Calculated properties

rev-vdW-DF2//r2SCAN+rVV10 predicts that the reaction O-Ta(NMe2)4* → O-TaH(NMe2)3* + MeN=CH2 (β-hydride elimination; following O-H* + Ta(NMe2)5 → O-Ta(NMe2)4* + HNMe2; the grafted Ta is bonded to one O of the surface) on α-cristobalite SiO2(101) with 4.9 single silanols per nm² (1.63 nm² cell) (remark: not checked against measurements; a lower path may exist; the saddle may be that of another motion) has an activation energy Ea of 1.80 eV, a reverse energy barrier from the product state before desorption of 0.09 eV and an overall Ea (max. rise from any state to a later state, incl. desorption) of 2.08 eV.